Formula, Symmetry, Theory, Result
Nd2NiB10, Pbam, r2SCAN, average Bader volume of Nd 17.1 Å³; average Bader volume of Ni 11.2 Å³; average Bader volume of B 8.7 Å³
α-PbO2-type SnO2, "Pbcn, #60", r2SCAN, average Bader volume of Sn 9.9 Å³; average Bader volume of O 12.9 Å³
matlockite-type BaClF, -, r2SCAN, average Bader volume of Ba 24.4 Å³; average Bader volume of Cl 31.6 Å³; average Bader volume of F 14.3 Å³
monoclinic Cs2Li2PuS4, "C2/m, #12", r2SCAN+rVV10, average Bader volume of Cs 36.0 Å³; average Bader volume of Li 3.5 Å³; average Bader volume of Pu 19.0 Å³; average Bader volume of S 33.3 Å³
tetragonal Ca2Zn4GaGe3, "P-4m2, #115", r2SCAN, average Bader volume of Ca 14.4 Å³; average Bader volume of Zn 16.7 Å³; average Bader volume of Ga 20.1 Å³; average Bader volume of Ge 24.4 Å³
YCoZn, Pnma, r2SCAN, average Bader volume of Y 15.9 Å³; average Bader volume of Co 19.9 Å³; average Bader volume of Zn 18.2 Å³
Y4GeAsTe2, P2/m, r2SCAN+rVV10, average Bader volume of Y 16.4 Å³; average Bader volume of Ge 35.3 Å³; average Bader volume of As 34.5 Å³; average Bader volume of Te 40.3 Å³
orthorhombic K6NbTlAs4, "Pnma, #62", r2SCAN+rVV10, average Bader volume of K 22.7 Å³; average Bader volume of Nb 17.4 Å³; average Bader volume of Tl 39.5 Å³; average Bader volume of As 43.9 Å³